{"compound": "Sc2CoPd", "space_group": "P4/mmm", "method": "GGA-PBEsol", "density of states within about 0.2 eV of the Fermi level [states/eV per atom]": 0.559, "mean Fermi velocity [10⁵ m/s]": 5.172, "spin polarisation near the Fermi level [%]": 6.75, "largest spin moment on one atom [μB]": 0.663}